Calculated properties

## SnHgS₂ (P1̄)
PBEsol results
volume: 23 Å³/atom

## HfPd₆Al (P4/mmm), substitutional Ta impurity at the Hf site, 1 in 4
r²SCAN results
lattice constant a: 3.938 Å
lattice constant c: 7.774 Å
mean distance from the doped site to its 12 nearest neighbours: 2.764 Å
change in volume per atom: -0.568 %

## LaAg₂Sn₂ (I4/mmm), (100) face, 4.5 Å film
HSE12 results
remark: doubtful
density of states within about 0.2 eV of the Fermi level: 0.263 states/eV per atom

## CsH₄MnO₂F₄ (C2/c)
PBEsol+DMFT results
largest lasting moment of a d shell in the paramagnet: 3.902 μB
largest instantaneous moment of a d shell: 3.952 μB

## Mg₇Sn (I4/mmm), (100) face, 6.7 Å film
r²SCAN results
density of states within about 0.2 eV of the Fermi level: 0.472 states/eV per atom

## Ag₂ZnSnS₂Te₂ (Fmm2), neutral Ag antisite on the Te site, 32-atom cell, from the pure elements
MACE-MPA-0 (machine-learned potential) results
formation energy: 1.1 eV

## Pd₃In₇ (Im3̄m), substitutional Sn impurity at the In site (4-fold site), 1 in 28
r²SCAN results
remark: doubtful
substitution energy: 0.4 eV

## CoNi (P-6m2)
vdW-DF2 results
density of states within about 0.4 eV of the Fermi level: 1.087 states/eV per atom
spin polarisation near the Fermi level: -70.61 %
largest spin moment on one atom: 1.627 μB
observed: CoNi (Fm-3m): ordered moment = 1.8 μB (for Co, neutron diffraction)